{"formula": "amorphous As5Te45S50 (at.%)", "xc": "r²SCAN+rVV10", "remark": "a learned potential made the glass", "mass density [g/cm³]": 4.207, "elastic modulus (E) [GPa]": 15.9, "average coordination number": 2.15, "average bond distance [angstrom]": 2.466, "formation energy [eV/atom]": 0.114}
{"formula": "amorphous Al71Mg20Y9 oxide", "xc": "r²SCAN+rVV10", "remark": "a learned potential made the glass", "mass density [g/cm³]": 3.308, "elastic modulus (E) [GPa]": 144, "average number of nearest neighbors per cation": 4.72, "average bond distance [angstrom]": 1.911, "formation energy [eV/atom]": -3.24}
{"formula": "amorphous Co61Ta18P21 (at.%)", "xc": "r²SCAN", "remark": "a learned potential made the glass", "mass density [g/cm³]": 10.42, "average coordination number": 11.9, "average bond distance [angstrom]": 2.553, "formation energy [eV/atom]": -0.233}
{"formula": "amorphous (La2O3)0.45(Al2O3)0.217(SiO2)0.333", "xc": "a learned potential", "mass density [g/cm³]": 4.848, "number density of atoms [atoms/nm³]": 67.03, "coordination number averaged over all cations": 5.706}
{"formula": "amorphous Al77Zr16Hf7 oxide", "xc": "r²SCAN+rVV10", "remark": "a learned potential made the glass", "mass density [g/cm³]": 4.245, "elastic modulus (E) [GPa]": 160, "average number of nearest neighbors per cation": 5.10, "average bond distance [angstrom]": 1.904, "formation energy [eV/atom]": -3.34}
{"formula": "amorphous (Y2O3)0.325(ZrO2)0.397(HfO2)0.278", "xc": "r²SCAN+rVV10", "remark": "a learned potential made the glass", "mass density [g/cm³]": 6.151, "elastic modulus (E) [GPa]": 125, "average number of nearest neighbors per cation": 6.35, "average bond distance [angstrom]": 2.208, "formation energy [eV/atom]": -3.78}
{"formula": "amorphous Sr0.51Si0.49O1.14N0.233", "xc": "a learned potential", "mass density [g/cm³]": 3.682, "number density of atoms [atoms/nm³]": 65.82, "coordination number averaged over all cations": 5.432}
{"formula": "amorphous Al0.52Si0.48O0.747N0.662", "xc": "r²SCAN+rVV10", "remark": "a learned potential made the glass", "mass density [g/cm³]": 2.948, "elastic modulus (E) [GPa]": 164, "average number of nearest neighbors per cation": 4.18, "average bond distance [angstrom]": 1.777, "formation energy [eV/atom]": -2.12}